| Compound | Symmetry | System | Functional | Remark | Result |
|---|---|---|---|---|---|
| ZrWGe₂Si₂ | P4mm | - | DFT-PBEsol | - | ab-plane ρ × λ 13.01 10⁻¹⁶ Ω m²; bulk resistivity × MFP, c direction 27.88 10⁻¹⁶ Ω m²; VRH Poisson's ratio 0.194; vL (polycrystal) 6.207 km s⁻¹; transverse sound velocity vt of the polycrystalline aggregate 3.823 km s⁻¹; elastic-constant Debye temperature TD 504.2 K |
| Fe₃CoNi₂Ge₂ | Fmmm | - | DFT-PBEsol | - | net magnetization 0.93 μB per atom |
| BiAsSe | C2/m | under 1 GPa | HLE16 | - | computed band gap 0.00 eV |
| Sc₂TiMnAu₈ | I4/mmm | - | DFT-r2SCAN | - | computed band gap 0.00 eV |
| SrGa₄S₇ | C2/c | - | r2SCAN+rVV10 | - | volume 24.1 Å³ per atom |
| TiNb2WN4 | Pmm2 | - | HISS | - | computed band gap 0.00 eV |
| Y₂GeO₅ | Cmc2₁ | at the lattice parameters of Bi₂GeO₅ | DFT-HSE06 | - | computed lowest direct bandgap 4.445 eV |
| InSnO₃ | P3̄1m | - | HISS | - | computed lowest direct bandgap 3.282 eV |
| ScAgAl | P-6m2 | - | optB88-vdW | - | N(E) within ~0.2 eV of EF 0.807 states/eV per atom; average vF 3.900 10⁵ m/s |
| IrAu₂ | I4/mmm | - | DFT (LDA) | - | N(E) within ~0.2 eV of EF 1.151 states/eV per atom; average vF 3.186 10⁵ m/s; maximum site-projected spin moment 0.000 μB |
| RbSi | P3m1 | - | DFT (LDA) | doubtful: it includes the strain energy of another functional's geometry | ΔHf 0.05 eV atom⁻¹ |
| TiNb₂Ru₂N₅ | P3m1 | - | DFT-HSE06 | - | N(E) within ~0.2 eV of EF 0.376 states/eV per atom |
| BaMg₄Ga₂Al | P4/mmm | - | PET-OMAD-S (machine-learned potential) | without LO-TO splitting | top zone-centre optical mode 279 cm⁻¹ |
| Cu₂PtAl₃ | Cmmm | - | DFT-HSE06 | - | computed band gap 0.00 eV |
| PtAl₆Ge₂ | P6̄2m | - | PET-OMAD-S (machine-learned potential) | - | ΔHf -0.26 eV atom⁻¹ |
| InAl₂As₃ | Imm2 | - | DFT-PBEsol | without LO-TO splitting | top zone-centre optical mode 351 cm⁻¹ |